Computed values

amorphous Si3N4 with surface densities of 4.3 NH2 and 4.3 NH per nm², HfCl4 adsorbed on a full inhibitor layer of methanesulfonic acid (bound by MeSO3H + NH2* → CH3SO3* + NH3; 3.4 per nm²), 1.16 nm² cell; transition-state theory on ωB97M-V//r2SCAN+rVV10 (remark: not checked against measurements; one patch of a glass that a learned potential made; the slab has a lower form; with estimated vibrations); Arrhenius activation energy of molecular desorption (250 °C): 1.63 eV; log10 of the rate constant of molecular desorption in s⁻¹ (150 °C): -1.7; log10 of the rate constant of molecular desorption in s⁻¹ (250 °C): 2.0; log10 of the rate constant of molecular desorption in s⁻¹ (350 °C): 4.5
(2×1)-reconstructed Ge(100) surface with each dimer atom capped by a single H, etch step (*Ge)2(*GeH)GeH + CF2(g) → (*Ge)2GeH-CF2-*GeH (CF2 inserting into the Ge-Ge dimer bond), 1.28 nm² cell; transition-state theory on HSE06-D3(BJ)//r2SCAN+rVV10 (remark: r2SCAN+rVV10 missed its lab check on barriers); log10 of the rate of crossing the barrier in s⁻¹ (from the gas at 1 Torr, per free site, 25 °C): -10.0; log10 of the rate of crossing the barrier in s⁻¹ (from the gas at 1 Torr, per free site, 250 °C): -5.1; log10 of the rate of crossing the barrier in s⁻¹ (from the gas at 1 Torr, per free site, 600 °C): -2.4; log10 of the rate constant of crossing the barrier in s⁻¹ (from the adsorbed state, 25 °C): -1.8
amorphous SiO2 film surface with an areal OH density of 4.1/nm², reaction O-H* + HfCl4 → O-HfCl3* + HCl at a full inhibitor layer of butylphosphonic acid (bound by BuPO3H2 + OH* → PC4H10O3* + H2O; 3.4 per nm²), 1.45 nm² cell, gas at 10 Pa; transition-state theory on HSE06-D3(BJ)//r2SCAN+rVV10 (remark: not checked against measurements; an unconfirmed saddle; one patch of a glass that a learned potential made; the separated products may be too high; the slab has a lower form; with estimated vibrations); log10 of the net rate per site in s⁻¹, ignoring competing reactions (150 °C): -17.3; log10 of the net rate per site in s⁻¹, ignoring competing reactions (250 °C): -11.7; log10 of the net rate per site in s⁻¹, ignoring competing reactions (350 °C): -7.8
tetragonal (P4mm) PbTiO3(001) sandwiched between SrO-terminated SrRuO3(001) electrodes under short-circuit conditions, 17 cation planes thick, ending in TiO2, cubic perovskite SrRuO3 strained to fit the film, abrupt single-domain model, with Zr in place of all the outermost cations at its top interface, polarized toward the top interface; r2SCAN+rVV10 (remark: not checked against measurements; a band edge is near the Fermi level in r2SCAN+rVV10, so carriers may spill into the film); out-of-plane polarization in the film's middle as a share of the bulk's: 69 %
gas-phase dissociation MoMeF5⁻ → MoF5⁻ + CH3; ωB97M-V//ωB97X-D3(BJ) (remark: not checked against measurements); dissociation energy at 0 K: 1.31 eV
3C-CSi, Hf_C; DD-RSH-CAM; lowest stable charge: 0.00 e
two-atom system of uncharged Ge and Y in free space, lowest electronic state found, head-on collision, by centre-of-mass energy; scalar-relativistic MP2 (remark: not checked against measurements; less sure, as one determinant describes the pair poorly); distance of closest approach (at 10 eV): 1.629 Å
AlN(10-10) with one NH2 on each surface Al atom and one H on each surface N atom, Al atom (in CH3Al; bonded to C, and to 3 N of the surface) of the adsorbed product of the step N-H* + N-AlMe2* → (N)2AlMe* + CH4 (earlier: AlMe3 monomer binds at N-H and loses Me as CH4), coverage 1.08 per nm²; PBEsol ΔSCF on r2SCAN+rVV10 geometries (remark: its lab check passed, but had no case like this; the product may have lower forms); core-level Al 2p3/2 binding-energy shift (relative to the substrate's own line): 0.18 eV
clean Mo(110), tetrakis(dimethylamido)hafnium adsorbed on a full inhibitor layer of ethanol (bound by EtOH → C2H5O* + ½ H2; 5.9 per nm²), 1.54 nm² cell; optB88-vdW//r2SCAN+rVV10 (remark: not checked against measurements); molecular adsorption energy (negative if bound): -0.87 eV
InF3(01-12), reaction In* + 3 F* + 3 CH3OH(g) → In vacancy + In(OCH3)3(g) + 3 HF(g) at a top In atom (originally bonded to 6 F), 1.17 nm² cell; HSE06-D3(BJ)//r2SCAN+rVV10 (remark: r2SCAN+rVV10 missed its lab check on which materials etch); overall reaction energy per atom removed: 5.86 eV
the gas-phase reaction Ga(tBu)Cl2 → GaHCl2 + Me2C=CH2; transition-state theory on PBE0-D3(BJ) (remark: not checked against measurements); log10 of the high-pressure rate constant in s⁻¹ (200 °C): -8.9; log10 of the high-pressure rate constant in s⁻¹ (300 °C): -5.1; log10 of the high-pressure rate constant in s⁻¹ (400 °C): -2.5
the gas-phase ion-pair formation e⁻ + NH2I → NH2⁺ + I⁻ + e⁻; B2GP-PLYP-D3(BJ)//ωB97X-D3(BJ) (remark: not checked against measurements); thermochemical threshold energy at 0 K: 9.90 eV
the first intermediate in the aqueous cleavage of the Si-H bond of Si(OH)2F-H by F⁻, 3 further explicit waters, etchant at 1 mol/L, associative path; at this point: adduct; ωB97M-V/SMD//B3LYP-D4; Si-H Wiberg bond order (bond to the leaving group): 0.81; intrinsic atomic orbital charge on the central Si: 1.72 e; intrinsic atomic orbital charge on the leaving H: -0.26 e
the gas-phase dissociative ionization e⁻ + TiCl2(NH3) → TiCl2 + NH3⁺ + 2 e⁻; CCSD(T)//ωB97X-D3(BJ) (remark: not checked against measurements); thermochemical threshold energy at 0 K: 11.42 eV
reaction Rh(acac)(CO)2(g) + 3 NH3(g) → Rh(s) + 3 HCN(g) + 4 CO(g) + 13/2 H2(g), acac: acetylacetonate; ωB97M(2) with measured sublimation enthalpies (remark: the same calculation in ωB97M-V missed its lab check); reaction enthalpy at 298 K: 8.03 eV
excess oxygen atom in a-Ru37Ta37N26, in one cell, at the highest saddle of the easiest endless path, with nearby atoms Ru 2.01, Ta 2.01, Ta 2.02 Å away; r²SCAN (remark: a learned potential made the glass); imaginary vibrational frequency of O in the fixed host (lowest of three modes): 165 cm⁻¹; vibrational frequency of O in the fixed host (middle of three modes): 447 cm⁻¹; vibrational frequency of O in the fixed host (highest of three modes): 573 cm⁻¹